W2V2CN3 (space group #42), O_N (next to 4 V and 2 W), 1 out of 9 / PBEsol / ΔE_sub: -0.44 eV
CdAl4As4Se (space group R3m), S substituting for As (site 1 of 4), 1 in 16 / PBEsol / ΔE_sub: 0.06 eV
PtTe2 (space group P-3m1), P substituting for Pt, 1 in 9 / HSE06 (remark: doubtful) / ΔE_sub: 2.11 eV
kagome-staircase nickel orthovanadate, Cu_Ni (site 2 of 2), 1 out of 6 / HSE06 (remark: doubtful: it includes the strain energy of another functional's geometry) / ΔE_sub: 1.98 eV